Computed values

| Formula | Symmetry | Case | Method | Result | observed |
|---|---|---|---|---|---|
| PtO2 | P63mc | -2% biaxial strain in the (0001) plane | r²SCAN+D3(BJ) | lattice constant a 3.066 Å; lattice constant c 8.522 Å; density 10.87 g/cm³; mean distance to the nearest neighbour 2.022 Å; shortest distance from Pt to its first shell of neighbours 2.021 Å; longest distance from Pt to its first shell of neighbours 2.022 Å | unstrained PtO2 (CdI2-type II, doubled c, P63mc): a = 3.1, c = 8.32 Å (X-ray powder diffraction); unstrained PtO2 (P-3m1): density = 10.2 g/cm³ |
| orthorhombic AlAsGa6Sb6 | Imm2 | - | HSE | lattice constant a 4.296 Å; lattice constant b 30.09 Å; lattice constant c 6.072 Å; density 5.293 g/cm³; mean distance to the nearest neighbour 2.603 Å; shortest distance from Al to its first shell of neighbours 2.537 Å | - |
| monoclinic SrTiF5 (strontium titanium fluoride) | C2/c | - | r²SCAN | lattice constant a 9.435 Å; lattice constant b 6.820 Å; lattice constant c 7.914 Å; density 3.310 g/cm³; mean distance to the nearest neighbour 2.021 Å; β of the conventional cell 114.7 ° | - |
| Ba2InGaO5 | Ima2 | - | GGA-PBEsol | lattice constant a 15.45 Å; lattice constant b 6.115 Å; lattice constant c 5.913 Å; density 6.412 g/cm³; mean distance to the nearest neighbour 2.105 Å; mean distance from Ga to its 4 nearest neighbours 1.848 Å | - |
| tetragonal YbRu2P2 (ytterbium ruthenium phosphide) | I4/mmm | - | r²SCAN | lattice constant a 4.031 Å; density 9.325 g/cm³; mean distance to the nearest neighbour 2.484 Å | - |
| monoclinic ordered Mg1.5Zn0.5OS | C2 | - | r²SCAN | lattice constant a 10.96 Å; lattice constant b 5.134 Å; lattice constant c 5.121 Å; density 3.026 g/cm³; mean distance to the nearest neighbour 2.079 Å; β of the conventional cell 116.8 ° | - |
| orthorhombic ordered Ga0.25Al0.75As0.25Sb0.75 | Amm2 | pressure: 2 GPa | HSE | lattice constant a 4.235 Å; lattice constant b 8.469 Å; lattice constant c 11.96 Å; density 4.575 g/cm³; mean distance to the nearest neighbour 2.548 Å; shortest distance from Sb to its first shell of neighbours 2.599 Å | - |
| LiCd2AlSe4 | I-4 | at 2 GPa | r²SCAN | lattice constant a 5.819 Å; lattice constant c 11.66 Å; density 4.832 g/cm³; mean distance to the nearest neighbour 2.453 Å | - |
| tetragonal intermetallic Nb2MoCu | P4/mmm | - | r²SCAN | lattice constant a 3.257 Å; lattice constant c 5.985 Å; density 9.032 g/cm³; mean distance to the nearest neighbour 2.743 Å | - |
| TiNb2Al9 | Fmmm | at 5 GPa | r²SCAN | lattice constant a 5.354 Å; lattice constant b 8.476 Å; lattice constant c 16.05 Å; density 4.344 g/cm³; mean distance to the nearest neighbour 2.666 Å; shortest distance from Ti to its first shell of neighbours 2.651 Å | - |
| trigonal ordered Hf0.75Ti0.25Se1.25Te0.75 | P3m1 | pressure: 4 GPa | r²SCAN+rVV10 | lattice constant a 3.697 Å; lattice constant c 24.36 Å; density 7.839 g/cm³; mean distance to the nearest neighbour 2.681 Å; shortest distance from Hf to its first shell of neighbours 2.643 Å; longest distance from Hf to its first shell of neighbours 2.821 Å | - |
| trigonal TiSn2S6 (titanium tin sulfide) | P-31m | - | r²SCAN+D3(BJ) | lattice constant a 6.241 Å; lattice constant c 5.883 Å; density 3.997 g/cm³; mean distance to the nearest neighbour 2.487 Å | - |